Compound, Case, Method, Remark, Lower bound on the magnitude of the TS imaginary frequency [cm^-1]
α-cristobalite SiO2(101) slab terminated by 4.9 single Si–OH groups per nm² of surface, "etch step (*O)3Si(OCH3) + HCl(g) → (*O)2SiCl(OCH3) + *OH (HCl breaking the Si-O back bond), in-plane cell area of 1.63 nm²", r2SCAN+rVV10, so low a frequency is only rough, 94
silicon (001)-2x1 passivated with hydrogen except at the sites involved, "reaction Si2Cl6(g) → Si2Cl5* + Cl* (dissociative adsorption) at the two atoms of one dimer (bare Si and bare Si), simulation cell of area 2.36 nm²", r2SCAN+rVV10, so low a frequency is only rough, 46
H-terminated Ge(111) (one H per surface Ge atom), "etch step (*Ge)SiI3 + HF(g) + H2O(g) → *GeH + H2O(g) + SiI3F(g) (HF breaking the last Si-Ge back bond, with H2O as the proton's relay), in-plane cell area of 1.25 nm²", r2SCAN+rVV10, the saddle covers only part of the step; so low a frequency is only rough, 87
a-Si3N4 with 4.3 NH2/nm² and 4.3 NH/nm², "etch step (*N)2SiF2 + HCl(g) → (*N)SiClF2 + *NH (HCl breaking the Si-N back bond; once the site has reacted with 1 HF), central Si with r(Si–F) = 1.59, 1.61 Å and r(Si–N) = 1.73, 1.75 Å before reaction, scissile bond 1.73 Å, A_cell = 1.16 nm²", r2SCAN+rVV10, "one patch of a glass that a learned potential made; one site of one small amorphous model; the surface is metastable, as it has a lower form; so low a frequency is only rough", 79
"fluorinated monoclinic ZrO2(-111), with 18.0 F per nm²", "etch step HF(g) → F (on 1 Zr) + H (on 1 O) (HF splitting its H-F bond, starting over Zr and O), in-plane cell area of 1.33 nm²", r2SCAN+rVV10, "the surface is metastable, as it has a lower form; so low a frequency is only rough", 60
Si0.5Ge0.5(100)-(2×1):H (one H per dimer atom), "etch step (*Ge)(*GeH)(*Si)SiF + HF(g) + H2O(g) → (*GeH)(*Si)SiF2 + *GeH + H2O(g) (HF breaking the Si-Ge back bond, with H2O as the proton's relay), Si site with initial bond lengths Si–F 1.61 Å, Si–Si 2.36 Å, Si–Ge 2.39 and 2.46 Å, cleavage of the 2.39 Å bond, 1.22 nm² surface cell", r2SCAN+rVV10, one random arrangement of the alloy; the saddle covers only a later part of the step, 217